First-principles data

In3Ga11 (Immm) | r2SCAN meta-GGA | number of electrons in occupied 4p states per Ga atom 1.9 | centre of gravity of the occupied Ga 4p states with respect to the Fermi energy -4.01 eV
Sc12IrIn3 (P4/mmm) | r2SCAN meta-GGA | total m_s (with SOC) 3.81 μB per formula unit
Na2SrNp2O7 (I4/mmm) | r2SCAN meta-GGA | VB1–VB2 splitting in the spin channel of the VBM 0.65 eV
YNi4Cd (F-43m) | r2SCAN meta-GGA | abs. cross section per particle volume (small sphere in water, 400–700 nm) 22 μm²/μm³ | abs. cross section per particle volume (small sphere in water, 700–1350 nm) 3.9 μm²/μm³
K2ReBr5Cl (I4mm) | r2SCAN+rVV10 | average volume per atom 29.6 Å3/atom
ZrPd12In3 (P4/mmm) | r2SCAN meta-GGA | real part of the relative permittivity at 633 nm -4.0 | ε″(633 nm) 38
CaAl4S7 (Pmn2_1) | r2SCAN meta-GGA | r²SCAN bandgap excluding SOC 3.91 eV
Sc2RuIrGa4 (Amm2) | r2SCAN meta-GGA | number of electrons in occupied 4s states per Ga atom 1.1 | centre of gravity of the occupied Ga 4s states with respect to the Fermi energy -6.97 eV | number of electrons in occupied 4p states per Ga atom 2.3 | centre of gravity of the occupied Ga 4p states with respect to the Fermi energy -3.33 eV
Ti4RhC2Se (P-6m2) | r2SCAN meta-GGA | formation energy -0.96 eV per atom
Na4AgAuAs2 (C2/m) | r2SCAN meta-GGA | c-axis hole effective mass 0.18 m_0 | hole mass along the a-axis 1.1 m_0 | m*_h,b 3.0 m_0
C14H13N3O2 (P-1) | r2SCAN+rVV10 | calculated band-gap energy 3.29 eV
Ce2PuO4Se (P4/mmm) | HSE06 hybrid DFT | largest unsigned sphere-projected magnetic moment among plutonium sites 3.73 μB | largest unsigned sphere-projected magnetic moment among cerium sites 0.91 μB
CaMg2VF8 (Cmmm) | r2SCAN+U | mean Ca Bader volume 11.3 Å^3 | mean Mg Bader volume 4.6 Å^3 | mean V Bader volume 10.4 Å^3 | mean F Bader volume 14.8 Å^3
Ti2PdIn (P4/mmm) | r2SCAN meta-GGA | number of electrons in occupied 5p states per In atom 2.6 | centre of gravity of the occupied In 5p states with respect to the Fermi energy -2.86 eV
Cu9Al2Ge (P4/mmm) | r2SCAN meta-GGA | electronic density of states at the Fermi level N(E_F) 0.27 per eV per atom
Cs2KYAs2 (Ibam) | r2SCAN+rVV10 | V_zz(Cs) -5.08 ×10²¹ V/m² | EFG asymmetry (Cs) 0.57 | magnitude of C_Q(Cs) 0.421 MHz | highest ν_NQR(Cs) 0.087 MHz | V_zz(K) -3.02 ×10²¹ V/m² | EFG asymmetry (K) 0.42
IrAsP (P2_1) | r2SCAN meta-GGA | mean Ir Bader volume 17.3 Å^3 | mean As Bader volume 16.7 Å^3 | mean P Bader volume 15.3 Å^3
La4AuO4I3 (Amm2) | r2SCAN+rVV10 | number of electrons in occupied 5d states per La atom 1.3 | centroid of the occupied La 5d PDOS (E_VBM = 0) -2.65 eV | number of electrons in occupied 4f states per La atom 0.2 | centroid of the occupied La 4f PDOS (E_VBM = 0) -1.80 eV | number of electrons in occupied 5d states per Au atom 9.8 | centroid of the occupied Au 5d PDOS (E_VBM = 0) -1.69 eV
TaNiP2 (Pnma) | r2SCAN meta-GGA | number of electrons in occupied 5d states per Ta atom 4.2 | centre of gravity of the occupied Ta 5d states with respect to the Fermi energy -3.73 eV | number of electrons in occupied 3d states per Ni atom 8.8 | centre of gravity of the occupied Ni 3d states with respect to the Fermi energy -2.83 eV | number of electrons in occupied 3p states per P atom 3.6 | centre of gravity of the occupied P 3p states with respect to the Fermi energy -4.82 eV
BaYF6 (P-1) | r2SCAN meta-GGA | conduction-band density-of-states effective mass 26 m_0 | electron effective density of states (Nc) at 300 K 3.4e+21 cm⁻³ | energy of the next conduction band above the lowest one 0.01 eV | m_h* 20 m_0 | hole density-of-states effective mass 16 m_0 | hole effective density of states (Nv) at 300 K 1.6e+21 cm⁻³
In4Se3 (tetraindium triselenide) (Pnnm) | r2SCAN+rVV10 | mean In Bader volume 24.4 Å^3 | mean Se Bader volume 32.1 Å^3
Li4ReO5 (P-1) | r2SCAN shifted to the HSE06 gap | long-wavelength index of refraction 2.17 | ε_∞ 4.70 | n(589 nm) 2.25 | optical birefringence (λ → ∞) 0.178 | Δn(589 nm) 0.655 | direct-transition absorption onset at α = 1 × 10⁴ cm⁻¹ 1.81 eV
KCaInSe3 (Cmcm) | r2SCAN+rVV10 | V_zz(K) 0.48 ×10²¹ V/m² | EFG asymmetry (K) 0.13 | magnitude of C_Q(K) 0.706 MHz | highest ν_NQR(K) 0.354 MHz | V_zz(Ca) 2.16 ×10²¹ V/m² | EFG asymmetry (Ca) 0.02
La6Sb5As (C2/m) | r2SCAN+rVV10 | distance between the nearest lanthanum and arsenic atoms 3.15 Å | distance between the nearest lanthanum and antimony atoms 3.23 Å